Computed values

According to r2SCAN on HSE06 geometries, Au substituting for Al in 2H-AlN (charge +2, spin 1, about C3v symmetry, nucleus: N with 4 Al at 1.91 to 2.13 Å, 3.03 Å from the atom with the most spin) (remark: in a test radical the isotropic part was over 25% off the all-electron value) has an isotropic part of the nitrogen-14 hyperfine tensor of 0.60 MHz and a nitrogen-14 anisotropic hyperfine parameter (A∥ − a)/2 of 0.02 MHz.

At the DFT-HSE06 level, a B antisite on the N site neighboring a B antisite on the N site in h-BN (at the measured lattice, charge +1, spin 1/2, about Cs symmetry, nucleus: N with 3 B at 1.33 to 1.44 Å, 2.73 Å from the atom with the most spin) shows an isotropic part of the nitrogen-14 hyperfine tensor of 3.11 MHz, a nitrogen-14 anisotropic hyperfine parameter (A∥ − a)/2 of 5.20 MHz, a ¹⁴N NQCC of -1.12 MHz, a ηQ of 0.54, an integrated spin magnetization in the atom's Voronoi volume of 0.093 electrons and a s-orbital spin population in the atom's PAW sphere of 0.002 electrons.